PBEsol+DMFT run on P4 Pd1 Sn3 in I4̄2m finished: maximum long-time d-shell magnetic moment in the paramagnetic phase = 0.000 μB, instantaneous d-shell moment (maximum over sites) = 0.713 μB, quasiparticle mass enhancement 1/Z = 1.012
PBEsol+DMFT run on Fe4 Mo1 Ta1 in P3̄m1, -1.2% biaxial strain in the (0001) plane finished: maximum long-time d-shell magnetic moment in the paramagnetic phase = 0.508 μB, instantaneous d-shell moment (maximum over sites) = 1.858 μB, quasiparticle mass enhancement 1/Z = 1.549
PBEsol+DMFT run on Br5 Cs2 I1 Mo1 in I4mm, -2.25% biaxial strain in the (001) plane finished: maximum long-time d-shell magnetic moment in the paramagnetic phase = 1.907 μB, instantaneous d-shell moment (maximum over sites) = 2.358 μB
PBEsol+DMFT run on Pd1 Sb3 Sc2 in P4̄m2 finished: maximum long-time d-shell magnetic moment in the paramagnetic phase = 0.011 μB, instantaneous d-shell moment (maximum over sites) = 0.697 μB, quasiparticle mass enhancement 1/Z = 1.004
PBEsol+DMFT run on Al2 Ir1 Mn2 Pt1 Rh2 in P4̄m2, P-4m2 order with 67% unlike pairs finished: maximum long-time d-shell magnetic moment in the paramagnetic phase = 3.897 μB, instantaneous d-shell moment (maximum over sites) = 4.009 μB
PBEsol+DMFT run on Fe5Pb in P-3m1, on the lattice of Fe5Ge finished: maximum long-time d-shell magnetic moment in the paramagnetic phase = 2.229 μB, instantaneous d-shell moment (maximum over sites) = 2.537 μB
PBEsol+DMFT run on Co3 Fe3 Pt2 in Pmm2 finished: maximum long-time d-shell magnetic moment in the paramagnetic phase = 2.483 μB, instantaneous d-shell moment (maximum over sites) = 2.744 μB
PBEsol+DMFT run on Cu2 Ge1 O4 in C2/c, -1.5% biaxial strain in the (110) plane finished: maximum long-time d-shell magnetic moment in the paramagnetic phase = 0.858 μB, instantaneous d-shell moment (maximum over sites) = 0.940 μB